Calculated properties

r²SCAN gives ordered Sr2Al1.5Ga1.5 in Amm2 a θ_D from the mean sound velocity of 295.0 K. r²SCAN gives a neutral La vacancy (V_La) in double perovskite LiLa2RuO6 (40-atom cell) (remark: not the ground state) an average outward movement of the atoms coordinating the defect site of 0.151 Å and a maximum host-atom displacement of 0.204 Å. v2-sregTM predicts that Cl substituting for O (4-fold site) in CaCuPtO4 in Imma (1 in 16) has a M_tot per cell of 3 Bohr magnetons and a largest single-site spin moment (m_max) of 0.509 Bohr magnetons. TPSSh gives a neutral Zn vacancy (V_Zn) (6-fold site) in ordered Zn2Sn0.5Ge0.5O4 in C2/m (28-atom cell) a calculated maximum gap around the Fermi energy of 1.175 eV, a calculated E_gap (HOMO-LUMO) of 0.000 eV, a M_tot per cell of 2 Bohr magnetons and a largest single-site spin moment (m_max) of 0.429 Bohr magnetons.